Crystal	System	Method	Remark	Piezoelectric constant d31 [pm/V]	Piezoelectric constant d32 [pm/V]	Piezoelectric constant d15 [pm/V]	Piezoelectric constant d24 [pm/V]
polar orthorhombic (Pca21) Hf0.5Zr0.5O2 with Yb on 12.5% of the cation sites and compensating vacancies on 3.12% of the O sites	stress-free, one quasi-random Hf14Zr14Yb4O62 cell, single domain, axis 1 the long one and 3 along the polarization as counted from fluorite	DFT (LDA)	not checked against measurements	4.9	-3.9	5.1	14.8
vacancy-compensated In-doped Pca2₁ HfO<sub>2</sub>, In on 18.8% of cation sites and vacancies on 4.69% of O sites	at zero stress, single quasirandom Hf<sub>26</sub>In<sub>6</sub>O<sub>61</sub> supercell without domain walls, tensor axes: 1 long axis, 3 along P (P = 0 in fluorite)	r2SCAN+rVV10	not checked against measurements	0.4	-1.0	2.5	12.6